According to r2SCAN50, HP1-SiS2 (pressure: 4 GPa) has a calculated electronic band gap of 6.08 eV. According to HSE06+D3(BJ), trigonal GaPSiSe (space group P3m1) has a calculated electronic band gap of 1.33 eV. At the PBEsol+D3(BJ) level, In3AlP3As (space group Amm2) (-2.4% biaxial strain in the (010) plane) shows a calculated electronic band gap of 0.80 eV. According to BEEF-vdW, MgGa2Se2Te2 (space group C2) (+2% biaxial strain in the (100) plane) has a calculated electronic band gap of 1.24 eV.